DFT results

CdHg3S2Te2 [Amm2], neutral S-on-Hg antisite (site 2 of 2), 32-atom cell / PBEsol / average outward movement of the atoms coordinating the defect site: -0.031 angstrom / largest atomic shift in the host crystal: 0.924 angstrom